DFT results

When Ca3Rh4Ge4 (calcium rhodium germanide) (I-43m, #217) is calculated with r²SCAN, the calculated band-gap energy is 0.00 eV. When CaMgMnBi2 intermetallic (P-3m1, #164) is calculated with HSE, the volume per atom is 29.5 Å^3/atom. We ran r2SCAN+U with independent particles and HSE06's gap, at 589 nm on LiMnF4 (P21/c) (gap: HSE06, wavelength: 589, thickness: 500) and found that its refractive index at 589 nm (for photon energies below the direct gap) is 1.59 and its birefringence at 589 nm (if below the direct band gap) is 0.065. When Li18Ge4O17 (I-4, #82) is calculated with HSE, the calculated band-gap energy is 5.99 eV.